Simulation summary

1. glassy InGaZnO4, H atom (neighbours Ga at 1.67 Å (which has 4 O), In at 2.23 Å (5 O); nearest O at 2.58 and 2.61 Å) at an O vacancy holding one H (charge +1; as H on metal; the missing O was bonded to 1 In, 1 Ga and 1 Zn; nearest metals Ga at 2.0 Å, In at 2.3 Å, Zn at 2.5 Å, Ga at 2.8 Å and Ga at 3.2 Å): r²SCAN (remark: such values missed their lab check, which had only other elements; a learned potential made the glass) quadrupole coupling C_Q of ²H 0.056 MHz, field-gradient asymmetry η 0.13
2. amorphous In-Ga mixed oxide with a molar In-to-Ga ratio of 1:2, H atom (neighbours In at 1.90 Å (which has 6 O), In at 1.98 Å (4 O), In at 2.45 Å (5 O); nearest O at 2.39 and 2.57 Å) at an O vacancy holding one H (charge +1; as H on metal; the missing O was bonded to 4 In; nearest metals In at 2.1 Å, In at 2.2 Å, In at 2.3 Å, Ga at 3.3 Å and In at 3.6 Å): LAK on r2SCAN geometries (remark: such values missed their lab check, which had only other elements; a learned potential made the glass) quadrupole coupling C_Q of ²H 0.052 MHz, field-gradient asymmetry η 0.20
3. amorphous In-Ga oxide (In:Ga = 1:1), H atom (of a hydroxyl; nearest O at 0.992 and 1.68 Å; its O has Ga at 1.85 Å (which has 4 O), In at 2.14 Å (3 O)) at interstitial H (charge -1; as a hydroxyl; nearest metals Ga at 2.3 Å, In at 2.5 Å, In at 2.8 Å, In at 3.1 Å and In at 3.4 Å): r²SCAN (remark: such values missed their lab check, which had only other elements; a learned potential made the glass; metals trap two of the electrons, and in HSE06 such forms are almost never as stable as charge +1; includes a lasting rearrangement of the glass) quadrupole coupling C_Q of ²H 0.207 MHz, field-gradient asymmetry η 0.15